Calculated properties

With r²SCAN, we obtain for a neutral vacant Be site (Va<sub>Be</sub>) (site 3 of 3) in hexagonal Be<sub>10</sub>HfZr in P6/mmm (periodic cell with 36 atoms) a mean outward shift of the defect site's first shell of neighbours of 0.014 Å and a largest shift of a host atom of 0.065 Å.

Calculations on neutral antisite Sn on the Si sublattice (Sn<sub>Si</sub>) (site 1 of 2) in monoclinic SnGe<sub>3</sub>Si<sub>2</sub>N<sub>8</sub> in Pm (periodic cell with 28 atoms) with GGA-PBEsol yield a mean outward shift of the defect site's first shell of neighbours of 0.209 Å and a largest shift of a host atom of 0.460 Å.

With GGA-PBE, we obtain for a neutral vacant S site (Va<sub>S</sub>) (site 1 of 5) in trigonal Cd<sub>3</sub>Zn<sub>3</sub>S<sub>5</sub>Te in P3m1 (periodic cell with 36 atoms) a mean outward shift of the defect site's first shell of neighbours of 0.068 Å and a largest shift of a host atom of 0.793 Å.

With GGA-PBEsol, we obtain for a neutral vacant La site (Va<sub>La</sub>) (site 3 of 5) in trigonal La<sub>5</sub>YO<sub>9</sub> in P3m1 (periodic cell with 45 atoms) a mean outward shift of the defect site's first shell of neighbours of 0.348 Å and a largest shift of a host atom of 0.909 Å.

With GGA-PBEsol, we obtain for a neutral Hf vacancy in HfTiO4 in C2/m (36-atom cell) a mean outward shift of the defect site's first shell of neighbours of 0.172 Å and a largest shift of a host atom of 0.516 Å.

With GGA-PBEsol, we obtain for a neutral vacant Ti site (Va<sub>Ti</sub>) in C54 TiSi<sub>2</sub> (periodic cell with 36 atoms) a mean outward shift of the defect site's first shell of neighbours of -0.040 Å and a largest shift of a host atom of 0.127 Å.

Calculations on a neutral vacant Ti site (Va<sub>Ti</sub>) (site 1 of 3) in orthorhombic Ti<sub>3</sub>NbC<sub>2</sub> in Imm2 (periodic cell with 24 atoms) with r²SCAN yield a mean outward shift of the defect site's first shell of neighbours of 0.038 Å and a largest shift of a host atom of 0.106 Å.

With GGA-PBEsol, we obtain for a neutral vacant Al site (Va<sub>Al</sub>) (site 1 of 2) in rhombohedral YSc<sub>2</sub>Al<sub>2</sub>N<sub>5</sub> in R3m (periodic cell with 40 atoms) a mean outward shift of the defect site's first shell of neighbours of 0.117 Å and a largest shift of a host atom of 0.134 Å.

With LDA, we obtain for a neutral Mg vacancy in Mg2Cu3Ag in R-3m (24-atom cell) a mean outward shift of the defect site's first shell of neighbours of -0.023 Å and a largest shift of a host atom of 0.325 Å.

Calculations on neutral antisite Mo on the Te sublattice (Mo<sub>Te</sub>) in trigonal Mo<sub>2</sub>S<sub>3</sub>Te in P3m1 (periodic cell with 24 atoms) with r²SCAN+rVV10 yield a mean outward shift of the defect site's first shell of neighbours of -0.047 Å and a largest shift of a host atom of 0.062 Å.

Calculations on a neutral O vacancy (3-fold site) in HfZr2TiO8 in I-4 (24-atom cell) with GGA-PBEsol yield a mean outward shift of the defect site's first shell of neighbours of -0.025 Å and a largest shift of a host atom of 0.231 Å.

With PBE+D3(BJ), we obtain for a neutral Mo vacancy (site 1 of 2) in NbWMo2S8 in P3m1 (36-atom cell) a mean outward shift of the defect site's first shell of neighbours of 0.059 Å and a largest shift of a host atom of 0.102 Å.